Calculated properties

We ran r²SCAN on VReFe₂ in F-43m and found that its largest atomic moment is 2.65 μB, its magnetisation is 1.09 T, its size of the spin polarisation at Fermi level is 58 % and its lead of parallel spins over the best other order is 9 meV per magnetic atom. When Li₂FeCl₅ in C2/c is calculated with r²SCAN+U, the largest atomic moment is 4.05 μB, the magnetisation is 0.00 T and the lead of parallel spins over the best other order is -23 meV per magnetic atom.